Computed values

hydroxylated (001) face of monoclinic-phase HfO$_{2}$ bearing 7.6 bridging OH groups per square nanometer, surface Hf atom (bonded to 6 O, and to O of the adsorbate; 1.2 Å below the adsorbate-free surface's top heavy atom) beside intact adsorbed N2O, surface concentration Γ = 0.95 nm⁻² by HSE06 ΔSCF on r2SCAN+rVV10 geometries (remark: its lab check passed, but had no case like this; its calibration, in a metal, may not carry over; less sure for a transition metal in a compound) => core-level Hf 4f7/2 binding energy (from the vacuum level of the adsorbate-free surface, calibrated to one measured line) 21.47 eV